Calculated properties

Crystal & Symmetry & System & Theory & Remark & Result \\
\hline
monoclinic HfO2 & P21/c, monoclinic & substitutional nickel impurity at the hafnium site & hybrid DFT (HSE06) & this method missed its lab check on levels & emission width at 300 K (electron capture at charge -1) 0.74 eV \\
the gas-phase dissociation TaCl2(OEt)⁻ → TaCl2⁻ + OEt & - & - & ωB97M-V//ωB97X-D3(BJ) & not checked against measurements; a ground state's spin is unsure; a structure keeps a stray imaginary mode & dissociation energy at 0 K 4.18 eV \\
the reaction SiHF2* → SiHF* + F* on Si-terminated NiSi2(111) & - & - & harmonic transition-state theory on rev-vdW-DF2 & this method missed its lab check on barriers & log10 of the forward rate constant in s⁻¹ (200 °C) 2.7; log10 of the forward rate constant in s⁻¹ (300 °C) 4.4; log10 of the forward rate constant in s⁻¹ (400 °C) 5.5; log10 of the backward rate constant in s⁻¹ (300 °C, per site at unit coverages) 5.5 \\
(0001) face of alpha-phase Al2O3, hydroxylated to 5.1 terminally bound and 5.1 bridge-bonded OH per nm² & - & surface O atom (bonded to 3 Al; 2.4 Å below the surface's top heavy atom; one of 14 alike) & HSE06 ΔSCF on r2SCAN+rVV10 geometries & - & core-level O 1s binding energy (from the vacuum level, calibrated to one measured line) 536.24 eV; core-level O 1s binding-energy shift (relative to the substrate's own line) -0.25 eV \\
gas-phase ion-pair formation e⁻ + SiCl3(NEtMe) → SiCl3⁻ + NEtMe⁺ (rearranged) + e⁻ & - & - & ωB97M-V//ωB97X-D3(BJ) & not checked against measurements & thermochemical threshold energy at 0 K 6.37 eV \\
bare NiAl(110) & - & C atom (bonded to 3 H and Al; one of 2 alike) of intact adsorbed AlMe2Cl, coverage 1.08 per nm² & r2SCAN ΔSCF on r2SCAN+rVV10 geometries & not checked against measurements & core-level C 1s binding-energy shift (relative to C bonded to 3 H and Al in gaseous AlMe2Cl, after adding the adsorbate-free surface's work function) -2.27 eV; initial-state part of the C 1s shift (relative to C bonded to 3 H and Al in gaseous AlMe2Cl, after adding the adsorbate-free surface's work function) -0.22 eV; final-state (screening) part of the C 1s shift (relative to C bonded to 3 H and Al in gaseous AlMe2Cl, after adding the adsorbate-free surface's work function) -2.05 eV \\
isolated Y atom on defective free-standing ML GaS (one V_S, upper face) & - & - & r2SCAN+rVV10 & not checked against measurements; a trap on the path costs more to leave; from below, a trap on the path costs more to leave; the highest hop lies on one face, not in the crossing; leaving the opening costs more & barrier to pass through the sheet from where it lands (from above) 1.35 eV; barrier to pass through the sheet from where it lands (from below) 0.40 eV \\
gaseous MnOBr2 & - & name: dibromooxomanganese & B2GP-PLYP-D3(BJ)//ωB97X-D3(BJ) & not checked against measurements & anion vertical detachment energy 4.52 eV \\
gaseous TeO2F & - & name: fluorodioxotellurium & B2GP-PLYP-D3(BJ)//ωB97X-D3(BJ) & - & adiabatic electron affinity 4.45 eV \\
isolated neutral Cl–Sb atom pair & - & lowest electronic state found, head-on collision, by centre-of-mass energy & scalar-relativistic LDA & not checked against measurements & distance of closest approach (at 1 eV) 1.780 Å; distance of closest approach (at 3 eV) 1.717 Å; distance of closest approach (at 10 eV) 1.576 Å; distance of closest approach (at 30 eV) 1.374 Å; distance of closest approach (at 100 eV) 1.089 Å; distance of closest approach (at 300 eV) 0.824 Å \\
RhZn & Pm-3m & averaged over orientations, single crystal with fully diffuse surfaces & r2SCAN + a Boltzmann size-effect model & not checked against measurements; its bulk resistivity comes from a calculation that missed its lab check & square-wire resistivity at 295 K (5 nm wide) 18.7 μΩ cm; square-wire resistivity at 295 K (10 nm wide) 11.6 μΩ cm; square-wire resistivity at 295 K (20 nm wide) 7.97 μΩ cm; square-wire resistivity at 295 K (50 nm wide) 5.78 μΩ cm \\
otherwise H-covered 4H-SiC(000-1) with bilayer steps & - & reaction H2O(g) → OH* + H* (dissociative adsorption; OH goes to the Si atom and H to the C atom) at an atom of a step's edge and the lower terrace's nearest (bare Si and bare C), 2.62 nm² cell & RPBE//r2SCAN+rVV10 & not checked against measurements & reaction energy (from the separated reactants to the product) -3.81 eV \\